Computed values

We ran DFT (r2SCAN) on a Ga atom (bonded to 4 O; 3.51 Å from the defect) at an O vacancy holding one H (charge -1; as H on metal; the missing O was bonded to 2 Ga and 1 Zn; nearest metals Zn at 1.7 Å, Ga at 1.7 Å, Ga at 2.9 Å, Ga at 3.5 Å and In at 3.8 Å) in low-density amorphous InGaZnO4 (4.75 g/cm³) (remark: such values missed their lab check; a learned potential made the glass; metals trap two of the electrons, and in HSE06 such forms are almost never as stable as charge +1) and found that its ⁷¹Ga quadrupole coupling C_Q (eQV_zz/h) is 10.5 MHz and its asymmetry η_Q of the quadrupole coupling tensor is 0.87.

We ran DFT (r2SCAN) on a Ga atom (bonded to 4 O; 3.59 Å from the defect) at an O vacancy holding two H (charge +2; as one H on metal and a hydroxyl; the missing O was bonded to 4 Ga; nearest metals Ga at 1.8 Å, Ga at 2.1 Å, Ga at 2.2 Å, Ga at 2.4 Å and Ga at 3.3 Å) in amorphous Ga2O3 (remark: such values missed their lab check; a learned potential made the glass) and found that its ⁷¹Ga quadrupole coupling C_Q (eQV_zz/h) is -17.8 MHz and its asymmetry η_Q of the quadrupole coupling tensor is 0.77.

We ran DFT (r2SCAN) on a Ga atom (bonded to 4 O; 3.68 Å from the defect) at an O vacancy holding one H (charge +1; as H on metal; the missing O was bonded to 3 Ga; nearest metals Ga at 1.8 Å, Ga at 2.0 Å, Ga at 2.1 Å, Ga at 2.8 Å and Ga at 3.4 Å) in amorphous mixed oxide of indium, gallium and zinc in the atomic proportions 1:4:1 (remark: such values missed their lab check; a learned potential made the glass) and found that its ⁷¹Ga quadrupole coupling C_Q (eQV_zz/h) is 16.5 MHz and its asymmetry η_Q of the quadrupole coupling tensor is 0.65.

We ran HSE06 on r²SCAN geometries on a Ga atom (bonded to 4 O; 3.26 Å from the defect) at interstitial H (charge -1; as H on metal; nearest metals Zn at 1.7 Å, In at 1.9 Å, Zn at 3.2 Å, Ga at 3.3 Å and Ga at 3.3 Å) in amorphous mixed oxide of indium, gallium and zinc in the atomic proportions 1:1:2 (remark: such values missed their lab check; a learned potential made the glass; usually not the lowest form at this charge; the sign means little, as η is near 1) and found that its ⁷¹Ga quadrupole coupling C_Q (eQV_zz/h) is 14.6 MHz.

When a Ga atom (bonded to 4 O; 2.73 Å from the defect) at an O vacancy holding two H (charge 0; as two H on metals; the missing O was bonded to 2 In and 1 Zn; nearest metals In at 2.1 Å, In at 2.1 Å, Zn at 2.2 Å, In at 3.2 Å and Zn at 3.2 Å) in amorphous In-Ga-Zn oxide (In:Ga:Zn = 5:1:3) is calculated with LAK on r²SCAN geometries (remark: such values missed their lab check; a learned potential made the glass), the ⁷¹Ga quadrupole coupling C_Q (eQV_zz/h) is 15.0 MHz.

We ran LAK on r²SCAN geometries on a Ga atom (bonded to 4 O; 3.23 Å from the defect) at an O vacancy holding one H (charge -1; as H on metal; the missing O was bonded to 2 Ga and 1 Zn; nearest metals Ga at 1.2 Å, Ga at 1.8 Å, Zn at 2.5 Å, Ga at 3.3 Å and Ga at 3.3 Å) in amorphous Ga-Zn oxide (Ga:Zn = 5:1) (remark: such values missed their lab check; a learned potential made the glass; metals trap two of the electrons, and in HSE06 such forms are almost never as stable as charge +1; the sign means little, as η is near 1) and found that its ⁷¹Ga quadrupole coupling C_Q (eQV_zz/h) is 11.6 MHz.

We ran LAK on r²SCAN geometries on a Ga atom (bonded to 4 O; 3.74 Å from the defect) at interstitial H (charge -1; as H on metal; nearest metals Zn at 1.6 Å, In at 2.3 Å, In at 2.6 Å, Ga at 3.4 Å and In at 3.6 Å) in amorphous mixed oxide of indium, gallium and zinc in the atomic proportions 2:2:1 (remark: such values missed their lab check; a learned potential made the glass; usually not the lowest form at this charge) and found that its ⁷¹Ga quadrupole coupling C_Q (eQV_zz/h) is 20.3 MHz.

When a Ga atom (bonded to 4 O; 2.76 Å from the defect) at an O vacancy holding two H (charge +2; as one H on metal and a hydroxyl; the missing O was bonded to 1 Ga and 3 Zn; nearest metals Ga at 1.7 Å, Zn at 2.1 Å, Zn at 2.2 Å, Zn at 2.7 Å and Ga at 3.0 Å) in amorphous mixed oxide of indium, gallium and zinc in the atomic proportions 1:3:2 is calculated with DFT (r2SCAN) (remark: such values missed their lab check; a learned potential made the glass; includes a lasting rearrangement of the glass), the ⁷¹Ga quadrupole coupling C_Q (eQV_zz/h) is -11.9 MHz and the asymmetry η_Q of the quadrupole coupling tensor is 0.43.